CsAgS in P63/mmc
functional: LDA
softest optical mode frequency at q = 0 (negative if unstable): 50.40 cm^-1

Rh5Ni in P4/mmm, under an applied pressure of 4 GPa
functional: PBEsol
softest optical mode frequency at q = 0 (negative if unstable): 103.7 cm^-1

Mg2ZrO4 in Pbam
functional: PET-MAD-S 1.6 (machine-learned potential)
softest optical mode frequency at q = 0 (negative if unstable): 45.28 cm^-1

LaHfN2 in R-3m
functional: PET-OMAD-S (machine-learned potential)
softest optical mode frequency at q = 0 (negative if unstable): 80.03 cm^-1

K2ZnCl4 in I4/mmm, on the lattice of Rb2ZnCl4
functional: PBEsol
softest optical mode frequency at q = 0 (negative if unstable): 49.45 cm^-1

kesterite-type Cu2ZnSnS4, ε_[001] = +3%, uniaxial
functional: WC
softest optical mode frequency at q = 0 (negative if unstable): 73.73 cm^-1

Ta4NiIr7 in C2/m
functional: PBEsol
softest optical mode frequency at q = 0 (negative if unstable): 64.75 cm^-1

KAg2PS4 in I-42m
functional: PBEsol
softest optical mode frequency at q = 0 (negative if unstable): 29.53 cm^-1

ordered Ga0.75Al0.25P0.5As0.5 in Fmm2, [010]–[001] shear strain: +5.4%
functional: r2SCAN
softest optical mode frequency at q = 0 (negative if unstable): 98.44 cm^-1
ε_∞ (isotropic average): 9.684
directionally averaged long-wavelength refractive index: 3.112

Pd2Cd3 in P-3m1
functional: HSE03
softest optical mode frequency at q = 0 (negative if unstable): 80.57 cm^-1

K2NiF4-type Rb2ZnF4 in I4/mmm
functional: HSE06
softest optical mode frequency at q = 0 (negative if unstable): 75.00 cm^-1

Ag2SnF6 in P-31m, with the lattice vectors of Na2SnF6
functional: r2SCAN
softest optical mode frequency at q = 0 (negative if unstable): -76.39 cm^-1
ε_∞ (isotropic average): 2.832
directionally averaged long-wavelength refractive index: 1.683